Calculated properties

PBE0 predicts that spinel zinc thiochromite (under uniaxial strain of -1.5% in the [001] direction, other dimensions fixed) has a calculated band gap of 2.32 eV.
HSE06@PBE gives CaPbSn2O6 (P4/mmm, tetragonal) a calculated band gap of 3.41 eV.
DFT (LDA) predicts that CrMnV2O8 (C2/m, monoclinic) (ε_biax = -1% in the (001) plane) has a calculated band gap of 0.00 eV.
PBE0@PBE predicts that Zn4PTe2Br (Pmm2, orthorhombic) has a calculated band gap of 2.31 eV.
hybrid DFT (HSE06) predicts that titanium orthosilicate (F-43m, cubic) has a calculated band gap of 5.81 eV.
WC gives LuHf2Zr (Pmm2, orthorhombic) a calculated band gap of 0.00 eV.
hybrid DFT (HSE06) gives YAgSTe (Pmm2, orthorhombic) a calculated band gap of 0.70 eV.
hybrid DFT (HSE06) gives Cd2SSe (R3m) a calculated band gap of 1.72 eV.
HSE06@PBE gives ordered AlSb0.5As0.5 (P-4m2, tetragonal) a calculated band gap of 1.27 eV.
DFT (LDA) gives MgHgSeTe (R3m, rhombohedral) a calculated band gap of 0.34 eV.
vdW-DF-cx gives TaSnPtS6 (P3m1, trigonal) (pressure: 3 GPa) a calculated band gap of 0.00 eV.
hybrid DFT (HSE06) gives B4P3N (P-43m) a calculated band gap of 1.39 eV.
DFT (r2SCAN) predicts that HfZr4TiN6 (Cm, monoclinic) has a calculated band gap of 0.00 eV.
hybrid DFT (HSE06) predicts that thortveitite-type manganese pyrophosphate (C2/m, monoclinic) (ε_biax = +0.5% in the (100) plane) has a calculated band gap of 4.55 eV.
revPBE gives ordered Ga0.875Al0.125P (P3m1, trigonal) (ε_biax = -3% in the (0001) plane) a calculated band gap of 1.25 eV.
DFT-PBEsol predicts that In2PAs (R3m) (remark: doubtful: so small a gap may close between the k-points) has a calculated band gap of 0.03 eV.
DFT-PBE gives CdMnS2 (P3m1, trigonal) (remark: not the ground state) a calculated band gap of 0.48 eV. In experiments on Mn0.5Cd0.5S (alloy), the optical gap is 2.24 eV (powder, direct-gap plot, (αhν)^2, diffuse reflectance Tauc plot).
HSE06@PBE predicts that SrPbH4 (P4/nmm, tetragonal) has a calculated band gap of 1.27 eV.
DFT-PBEsol gives PdNiGeSi (Pmn21, orthorhombic) (ε_biax = -1% in the (001) plane) a calculated band gap of 0.00 eV.
mBJ gives ordered Ge0.5Si2.5N4 (Pm, monoclinic) (ε_biax = -2% in the (001) plane) a calculated band gap of 5.69 eV.
HSE06@PBE predicts that 8H-zinc sulfide has a calculated band gap of 3.34 eV. Measurements on it find a band gap of 3.83 eV (8H).
DFT-PBEsol gives yttrium oxide (Pbcn, orthorhombic) (in the In2O3 lattice) a calculated band gap of 4.41 eV. When unstrained Y2O3 (Ia-3) is measured, the band gap is 5.6 eV (approximate).
DFT-PBEsol gives ordered Ge0.25Si0.75O2 (P2/m, monoclinic) (ε_biax = +3% in the (001) plane) a calculated band gap of 3.32 eV.
DFT-PBEsol gives Hf5O4N (R-3m, rhombohedral) a calculated band gap of 0.00 eV.
revTPSS predicts that CuNi (R-3m) (on the lattice of PdNi) has a calculated band gap of 0.00 eV.
DFT (r2SCAN) gives PtCuAl (P3m1) (at 9 GPa) a calculated band gap of 0.00 eV.
DFT (r2SCAN) gives InAlO3 (Pm-3m) (at 9 GPa) a calculated band gap of 0.00 eV.
DFT (LDA) gives ordered MgS0.5Se0.5 (R3m, rhombohedral) a calculated band gap of 2.67 eV.
DFT (LDA) gives tantalum pentachloride (P21/c, monoclinic) a calculated band gap of 2.58 eV.
DFT-PBEsol predicts that GaAl7 (Cmmm) has a calculated band gap of 0.00 eV.
DFT-PBE gives Al4PSb2As (Pmm2, orthorhombic) (pressure: 2 GPa) a calculated band gap of 0.64 eV.
hybrid DFT (HSE06) predicts that In3Ga3NAs5 (Pm) (remark: doubtful: the step to a band edge, which was taken from another method's bands, may not hold here) has a calculated band gap of 0.00 eV.